{"formula": "SiGe (F-43m) with 6.25% of the Si atoms replaced by Cd (1.5×10²¹ cm⁻³)", "case": "ordered-alloy model without spin-orbit coupling, periodic arrangement of neutral dopant atoms, undoped bulk r2SCAN cell dimensions", "xc": "r²SCAN", "remark": "not checked against measurements", "energy separation of the L valley from the lowest conduction band minimum in the undoped crystal [eV]": 0.421}
{"formula": "4-atom Au cluster on the β-Si3N4(10-10) surface terminated by 4.5 NH2 and 4.5 NH per nm²", "case": "no reaction with the surface", "xc": "r²SCAN+rVV10", "remark": "this method missed its lab check; may include a change of the surface itself", "energy difference between heaped or upright and flat-lying structures (former minus latter) [eV]": 0.35}
{"formula": "amorphous mixed oxide of indium, gallium and zinc in the atomic proportions 1:1:4", "case": "O atom (bonded to 1 In and 3 Zn; 2.92 Å from the defect) at an O vacancy holding two H (charge 0; as two H on metals; the missing O was bonded to 2 In and 2 Zn; nearest metals In at 2.0 Å, Zn at 2.1 Å, Zn at 2.2 Å, In at 2.9 Å and Ga at 3.1 Å)", "xc": "r²SCAN", "remark": "such values missed their lab check; a learned potential made the glass", "¹⁷O C_Q [MHz]": 2.37, "electric field gradient asymmetry parameter": 0.29}
{"formula": "SiH3SiH2SiH2* → SiH2SiH2* + SiH3* on the Ni/Si-terminated NiSi(010) surface (b < a < c)", "xc": "harmonic transition-state theory on optB88-vdW//rev-vdW-DF2", "remark": "the same calculation in rev-vdW-DF2 missed its lab check on barriers; an adsorbate has partly split", "log10 of the forward rate constant in s⁻¹ at 200 °C": 7.5, "log10 of the forward rate constant in s⁻¹ at 300 °C": 8.4, "log10 of the forward rate constant in s⁻¹ at 400 °C": 9.1}
{"formula": "amorphous InGaO_x (In/Ga = 2/1)", "case": "In atom (bonded to 5 O; 3.99 Å from the defect) at interstitial H (charge +1; as a hydroxyl; nearest metals In at 2.3 Å, Ga at 2.4 Å, Ga at 2.7 Å, In at 3.0 Å and In at 3.2 Å)", "xc": "LAK on r²SCAN geometries", "remark": "such values missed their lab check, which had only other elements; a learned potential made the glass", "QCC C_Q for In-115 [MHz]": -269}
{"formula": "CCCH2CH2CCCH2CH2 ring adsorbed on Ir(100)", "xc": "rev-vdW-DF2", "remark": "this method missed its lab check", "formation energy relative to CH4(g) and H2(g) [eV]": 5.87}
{"formula": "the reaction Ru(chd)(CO)3* → Ru(cyclo[CH2CHCHCHCHCH])(CO)3* + H* on Al-terminated RuAl(100) precovered with 16.1 H per nm²", "case": "1.61 nm² cell, chd: 1,3-cyclohexadiene", "xc": "r²SCAN+rVV10//rev-vdW-DF2", "remark": "the same calculation in rev-vdW-DF2 missed its lab check on clean surfaces' barriers; any barrier to entering the layer is left out", "apparent activation energy relative to the gas-phase reactant [eV]": -1.08}
{"formula": "bare Si0.5Ge0.5(100)-p(2×2) with asymmetric dimers", "case": "one impact of a neutral 25 eV Ar atom, incident along the normal, aimed at a point 0.1 Å from the highest Si atom, on a line that passes 0.10 Å from Si 0.9 Å below the top and 1.97 Å from Ge 3.1 Å below the top, slab at 0 K", "xc": "r²SCAN+rVV10 on r²SCAN geometries", "remark": "not checked against measurements; not converged with the k-mesh; one trajectory, not a mean", "E(relaxed slab) + E(departed species at rest) − E(initial slab) − E(free projectile) [eV]": 6.11}
{"formula": "amorphous InGaO_x (In/Ga = 1/1)", "case": "In atom (bonded to 5 O; 3.61 Å from the defect) at interstitial H (charge +1; as a hydroxyl; nearest metals In at 2.7 Å, In at 2.7 Å, In at 2.8 Å, Ga at 3.0 Å and Ga at 3.4 Å)", "xc": "HSE06 on r²SCAN geometries", "remark": "such values missed their lab check, which had only other elements; a learned potential made the glass", "QCC C_Q for In-115 [MHz]": 261}
{"formula": "the reaction cyclo[CH2CHCHCHCHCH]* → C6H6* + H* on Si/Ti-terminated Ti5Si3(0001)", "xc": "r²SCAN+rVV10//rev-vdW-DF2", "remark": "not checked against measurements; run without spin, with rev-vdW-DF2's change with spin added; the program warned about an electronic state", "reaction energy relative to isolated adsorbed species, without coadsorbate interactions [eV]": -1.35}
{"formula": "alpha-Al2O3", "sg": "R-3c", "case": "chlorine-for-oxygen substitution paired with a silicon-for-aluminum substitution, lowest-energy configuration for each charge state", "xc": "DD-r²SCAN", "remark": "the supercell may bias an open shell's anisotropy; not checked against measurements", "lowest principal value of the elastic dipole tensor for q = -1, E_F = E_VBM (positive = expansive) [eV]": 23.9, "middle eigenvalue of the elastic dipole tensor, charge state -1, E_F at the valence band maximum (positive for lattice expansion) [eV]": 39.9, "maximum eigenvalue of the elastic dipole tensor P_ij for q = -1 and E_F = E_VBM (positive = expansive) [eV]": 52.1}
{"formula": "H interstitial near the interface between HfO2/SiO2 and Si0.75Ge0.25(001) strained to Si", "case": "1.3 Å into amorphous SiO2 from interface 1, the upper Si0.75Ge0.25(001) face against SiO2, bonded to 1 Si at charge +1 and to 1 Si at charge -1", "xc": "TASK", "remark": "one site in one model; a metastable level in HSE06; its rebonding leaves an atom further out short of a bond; not converged with the cell's size; the same calculation in HSE06 missed its lab check", "thermodynamic charge transition level ε(+1/0) referenced to the Si0.75Ge0.25 valence band maximum [eV]": 0.08}